Computed values

The (10-10) surface of SrAu2In (P63/mmc) (4.1 Å film) was studied in r2SCAN+SOC, where its electronic density of states near the Fermi level (within about 0.2 eV) equals 0.480 states/eV per atom.
Within DFT-HSE06, a (110)-oriented surface of tetragonal HfTiMoPd (P4mm) (6.8 Å thick film) is found to have a calculated Eg of 0.00 eV.
A neutral Ni-on-Ga antisite (NiGa) in tetragonal Sc2NiGa (P4/mmm) (periodic cell with 32 atoms) was studied in DFT (LDA), where its electronic density of states near the Fermi level (within about 0.4 eV) equals 0.693 states/eV per atom.
monoclinic Ta2NbW3C6 (Cm) was studied in DFT (LDA), where its electronic density of states near the Fermi level (within about 0.4 eV) equals 0.514 states/eV per atom.